Q: What does r²SCAN give for Ni substituting for Si at the (131) twin boundary in C54 TiSi2 (1.37 solute atoms per nm², with a the shortest axis and c the longest)?
A: The closest Ni-Si approach is 2.32 Å, the closest Ni-Ti approach is 2.52 Å, the net Bader charge of the Ni solute atom is -0.68 e and the Δδ_n (normal expansion, relative to clean GB) is -0.04 Å.

Q: What does r²SCAN give for nickel monosilicide (space group Pnma, orthorhombic) (MnP-type structure, axes b < a < c, in uniaxial strain normal to (001), lateral lattice held) (remark: the structure may change to another form before the highest stress; past the first instability in r2SCAN)?
A: The min. Ni-Si distance at max. stress (neighbors defined at zero strain) is 2.43 Å and the longest Ni-Si distance at maximum stress among pairs that are neighbours in the undeformed lattice is 2.75 Å.